Simulation summary

formula, space group, case, functional, remark, result
β-MoSi2, P6222, "interstitial Ni, with the pure elements as reservoirs", rev-vdW-DF2 with HSE06 band edges, an unsure finite-size correction; a lower state may be missing; not checked against measurements, defect formation enthalpy with the Fermi energy at midgap 2.08 eV; most stable charge state with the Fermi level at midgap 0.00 e
solid Mo(iPr-amd)(C5Me5)(NtBu), -, "crystal of discrete molecules, P212121, 4 f.u. per primitive cell", r2SCAN+rVV10//rev-vdW-DF2, the same calculation in rev-vdW-DF2 missed its lab check on differences between like compounds, static-lattice sublimation energy 135.0 kJ mol⁻¹; estimated sublimation enthalpy ΔH_sub at 298 K (static ΔE_sub − 2RT) 130.1 kJ mol⁻¹
alpha-Al2O3, R-3c, Al-site Gd, r2SCAN with HSE06 band edges + a polaron self-interaction correction, the host's gap may be too narrow; 4f levels left out, (+/0) defect level above the top of the valence band 1.27 eV; (+/0) defect level below the bottom of the conduction band 6.84 eV
α-cristobalite SiO2(101) with 4.9 single Si-OH groups per nm², -, "reaction O-H* + SiMe3(OEt) → O-SiMe2(OEt)* + CH4 (first ligand exchange), 1.63 nm² surface cell", rev-vdW-DF2//r2SCAN+rVV10, not checked against measurements, "ΔE_ads before reaction (negative if bound) -0.82 eV; energy of reaction between isolated reactants and isolated products -1.85 eV; E_rxn with the gaseous product still adsorbed, relative to the separated reactants -2.00 eV; energy needed to release the adsorbed product into the gas phase 0.15 eV"